a free-standing (-111) film of 6 cation layers cut from monoclinic (P21/c) ZrO2, bare, doped with 2 Gd for Zr and 1 O vacancy per 44 Å² cell, dopants in the second cation layer by LDA on r²SCAN+rVV10 geometries (remark: the same calculation in r2SCAN+rVV10 missed its lab check; includes a move of the O vacancy to the surface) → E_seg relative to the slab center (negative favors segregation) -0.619 eV per Gd